DFT results

We ran HSE03 on HfSnGeSiO8 (P-1, #2) (remark: doubtful: it includes the strain energy of another functional's geometry) and found that its Sn2GeSiO8–Hf2GeSiO8 mixing energy (C2/m endmembers as reference) is 8.591 meV/atom.